Simulation summary

Q: What does PBEsol ΔSCF on r2SCAN+rVV10 geometries give for a C atom (in a molecule with no bond to the surface; bonded to 2 H and 2 C; one of 2 alike) of intact adsorbed BuPO3H2 on hydroxylated α-Al2O3(0001), with 15.3 bridging OH per nm² (coverage 0.73 per nm²) (remark: not checked against measurements)?
A: The core-level C 1s binding-energy shift (relative to C bonded to 2 H and 2 C in gaseous BuPO3H2, a mean over 2 such atoms) is -0.99 eV.

Q: What does RPBE//rev-vdW-DF2 give for the reaction Zr(MeCp)* → Zr(cyclo[C(CH2)CHCHCHCH])* + H* on Al-terminated D023-ZrAl3(110) (remark: this method puts whole depositions too far uphill)?
A: The reaction energy with each species adsorbed separately is 0.44 eV.

Task: estimate the HSE06 result for a pair made of a missing O atom and a Si dopant on a Ge site in rutile GeO2 (P42/mnm, tetragonal) (charge +1, spin 1/2, about C2v symmetry, nucleus: O with 3 Ge at 1.88 to 1.90 Å, 1.88 Å from the atom with the most spin, mean of 2 alike) (remark: this charge is never the stable one).
Answer: oxygen-17 hyperfine interaction tensor eigenvalue closest to zero -21.1 MHz, intermediate-magnitude principal value of the ¹⁷O hyperfine tensor -21.1 MHz, ¹⁷O A-tensor eigenvalue of largest magnitude -33.2 MHz and core-polarization contribution to the ¹⁷O isotropic hyperfine coupling constant 2.78 MHz

Q: What does r2SCAN+rVV10//rev-vdW-DF2 give for cleavage of hydrogen from surface-bound CH2C, with CHC and H both staying adsorbed, on NiAl(100) terminated by aluminum (remark: not checked against measurements)?
A: The reaction energy with each species adsorbed separately is 0.01 eV.

Q: What does HSE06 on r2SCAN geometries give for an In atom (bonded to 5 O; to 6 O without the defect; 2.55 Å from the defect) at an O vacancy holding one H (charge -1; as H on metal; the missing O was bonded to 3 In and 1 Zn; nearest metals In at 1.9 Å, In at 2.1 Å, In at 2.6 Å, Zn at 2.7 Å and In at 2.9 Å) in amorphous indium zinc oxide with an atomic In:Zn ratio of 2:1 (remark: such values missed their lab check, which had only other elements; a learned potential made the glass; it may ionize in a larger cell; metals trap two of the electrons, and in HSE06 such forms are almost never as stable as charge +1)?
A: The C_Q(¹¹⁵In) is -219 MHz.

Q: What does ωB97X-D3(BJ) give for the gas-phase reaction RuOF4 + HN(CH3)2 → RuO(N(CH3)2)F3 + HF?
A: The reaction entropy ΔSr (298 K, 1 bar) is -16.1 J/(mol K) and the ΔZPVE from reactants to products is -7.7 kJ/mol.

Task: estimate the PW6B95-D3(BJ)//ωB97X-D3(BJ) result for the product complex of the gas-phase abstraction Sc(acac)3 + OH → Sc(CH3C(O)CHC(CH2)O)(acac)2 + H2O (doublet; acac: acetylacetonate) (remark: not checked against measurements).
Answer: H − H(separated reactants) at 298 K -128.1 kJ/mol

Q: What does r2SCAN+rVV10 give for the reaction O-Zr(NEtMe)3* + H2O → O-Zr(NEtMe)2(OH)* + HNEtMe (co-reactant's ligand exchange; following O-H* + Zr(NEtMe)4 → O-Zr(NEtMe)3* + HNEtMe; the grafted Zr is bonded to one O and one OH of the surface) on hydroxylated hexagonal La2O3(0001), with 10.0 OH per nm² (1.20 nm² cell) (remark: the saddle covers only a later part of the step)?
A: The zero-point correction to Ea from the adsorbed state is -0.04 eV and the ZPE(TS) − ZPE(separated reactants) is 0.07 eV.